Calculated properties

We ran rev-vdW-DF2 on the reaction TiBr4(g) + 2 SiHCl3(g) + 2 H2(g) → TiSi(s) + SiCl4(g) + 4 HBr(g) + 2 HCl(g) (remark: this method missed its lab check, putting depositions too far uphill) and found that its ZPE-uncorrected reaction energy (electronic energies only) is 4.81 eV, its free energy change of the reaction at 200 °C, 1 bar of each gas is 3.54 eV, its free energy change of the reaction at 300 °C, 1 bar of each gas is 3.29 eV and its free energy change of the reaction at 400 °C, 1 bar of each gas is 3.05 eV. When a Zn atom (bonded to 4 O at 1.89 to 2.10 Å) in a-InGaZnO (In:Ga:Zn = 4:2:3) (defect-free quenched configuration #3) is calculated with r²SCAN (remark: such values missed their lab check; a learned potential made the glass), the electric quadrupole interaction constant C_Q(⁶⁷Zn) is -25.4 MHz and the electric field gradient asymmetry parameter is 0.73. When Mo-site Ag in amorphous MoN (average over sites) is calculated with RPBE on r²SCAN geometries (remark: not checked against measurements; a learned potential made the glass; some hops differ from the host atom's; only 1 site gave a value; sites were chosen for an easy hop of the host's atom), the attractive interaction energy with a neighbouring Mo vacancy (negative if repulsive) is 1.44 eV. We ran ωB97M-V//ωB97X-D3(BJ) on gaseous TaF3(NCO) (name: trifluoro(isocyanato)tantalum) (remark: not checked against measurements) and found that its adiabatic electron affinity (AEA) is 2.01 eV. We ran HSE06 on r²SCAN geometries on an O atom (bonded to 1 In and 2 Ga; 3.95 Å from the defect) at interstitial H (charge +1; as a hydroxyl; nearest metals Zn at 2.5 Å, Ga at 2.5 Å, In at 2.6 Å, In at 3.4 Å and In at 3.4 Å) in amorphous InGaZnO4 (remark: such values missed their lab check; a learned potential made the glass) and found that its ¹⁷O quadrupole coupling constant (C_Q) is 5.54 MHz. When a single adsorbed Ru atom at a B step on Ru(0001) with a triangular microfacet and an ordered Ag in every third edge site is calculated with transition-state theory on r²SCAN+rVV10 with PBEsol's prefactor (remark: this method missed its lab check on barriers; the adatom is metastable, as it's lower once it enters or rearranges the surface; the program warned about an electronic state; functionals disagree on its spin; the slab's magnetism may be an artefact; the added element's arrangement is assumed), the jump rate per path over the step edge to the lower terrace at 25 °C is 0.00013 s⁻¹, the jump rate per path over the step edge to the lower terrace at 100 °C is 0.25 s⁻¹, the jump rate per path over the step edge to the lower terrace at 250 °C is 1400 s⁻¹ and the jump rate per path over the step edge to the lower terrace at 400 °C is 170000 s⁻¹. When the reaction O-H* + Hf(OtBu)4 → O-Hf(OtBu)3* + tBuOH (Hf(OtBu)4 = tetrakis(tert-butoxo)hafnium) at a full inhibitor layer of (dimethylamino)trimethylsilane (bound by SiMe3(NMe2) + H* → SiC3H9* + C2H7N; 2.5 per nm²), less one molecule per cell, on a-HfO2 slab with 6.7 surface OH per nm² (1.19 nm² surface unit cell, gas-phase pressure of 10 Pa) is calculated with transition-state theory on r²SCAN+rVV10 (remark: not checked against measurements; one patch of a glass that a learned potential made; with estimated vibrations), the log10 of the reverse rate constant in s⁻¹ at 250 °C is 11.7 and the base-10 logarithm of the reactive sticking coefficient, 250 °C is -13.6. When YPdZn in P-62m (r2SCAN structure) is calculated with r²SCAN + SOC + Boltzmann transport with a constant mean free path (remark: the same calculation in r2SCAN missed its lab check; a component's sign depends on the scattering that is assumed; so anisotropic that a polycrystal's value can lie far from the mean), the weak-field ordinary Hall coefficient at 295 K with the magnetic field along the a axis is -2.13 ×10⁻¹⁰ m³/C, the ordinary part of the weak-field Hall coefficient at 295 K for H//c (RH < 0 if electron-like) is 0.652 ×10⁻¹⁰ m³/C and the directional mean of the ordinary Hall coefficient for ωcτ ≪ 1 at 295 K (RH < 0 for electrons) is -1.20 ×10⁻¹⁰ m³/C. When a C atom (bonded to N and 2 C; one of 2 alike) of intact adsorbed benzotriazole on amorphous Al2O3 with 7.2 OH per nm² (coverage 0.90 per nm²) is calculated with HSE06 ΔSCF on r²SCAN+rVV10 geometries (remark: its lab check passed, but had no case like this; one small patch, and a learned potential made the glass; the surface is metastable, as it has a lower form), the C 1s core ionization energy (relative to the vacuum level of the surface with no adsorbate, calibrated using one experimental peak) is 291.43 eV. When the gas-phase ion-pair formation e⁻ + Li(OH) → Li⁺ + OH⁻ + e⁻ is calculated with PBE0-D3(BJ)//ωB97X-D3(BJ) (remark: not checked against measurements), the 0 K thermochemical threshold energy is 8.09 eV. When the aqueous conversion of [Fe(C6H5O7)(OH)(H2O)2]⁻ (octahedral, sextet, ligand bound by 1 alcohol O and 2 carboxyl O, protonated at carboxyl O) to [Fe(C6H5O7)(OH)(H2O)]⁻ (trigonal bipyramidal, sextet, ligand bound by 1 alcohol O and 2 carboxyl O, protonated at carboxyl O) (balanced by liquid water; ligand, in any protonation state: citrate) is calculated with LC-ωPBE-D3(BJ)/SMD//B3LYP-D4 with no outer waters (remark: not checked against measurements), the ΔG⦵ at 25 °C is 1.3 kJ/mol. We ran r²SCAN+rVV10 on the reaction Si-O + HCl → Si-Cl + H-O of one molecule with one Si-O bond in a-Si2N2O (attack at the Si of one SiO1N3 unit, 1.64 Å bond taken as typical, leaving O shared by 2 Si with a bridging angle of 126°) (remark: this method missed its lab check on reaction energies; a learned potential made the glass; other bonds change too) and found that its Gibbs free energy of reaction at 25 °C with each gas at 1 bar is 1.76 eV, its Gibbs free energy of reaction at 400 °C with each gas at 1 bar is 2.35 eV and its Gibbs free energy of reaction at 900 °C with each gas at 1 bar is 3.11 eV.